Computed values

V<sub>3</sub>Zn<sub>3</sub>C (space group Fd-3m), (110) facet by DFT (PBEsol) -> E<sub>surf</sub> 2.59 J/m^2
La<sub>2</sub>HfO<sub>4</sub> (space group Pmm2) by DFT (r2SCAN) -> formation energy -3.40 eV per atom
K<sub>4</sub>Cr<sub>4</sub>Te<sub>7</sub>Se (space group R3m) by r2SCAN+rVV10 fit to orders, Monte Carlo -> Curie temperature from energy mapping 381 K
Al<sub>4</sub>BC (space group P3m1) by DFT (r2SCAN) -> elastic shear modulus 60 GPa, modulus of elasticity 152 GPa